Computed values

Formula, Space group, System, Method, Remark, "Reorganisation energy λ for q = -1, starting at the q = -2 equilibrium geometry [eV]", "Electron–phonon coupling strength (Huang–Rhys factor) in charge state -1, from the geometry of charge state -2", "ħω_eff, charge state q = -1, along the -1/-2 configuration coordinate [meV]", "Reorganisation energy λ for q = -2, starting at the q = -1 equilibrium geometry [eV]", "Electron–phonon coupling strength (Huang–Rhys factor) in charge state -2, from the geometry of charge state -1", "ħω_eff, charge state q = -2, along the -1/-2 configuration coordinate [meV]"
monoclinic zirconia, P2_1/c, "Co_Zr, net spin 4 μB at charge -1 and 3 μB at charge -2", HISS, such values missed their lab check, 1.08, 22, 44, 1.13, 24, 40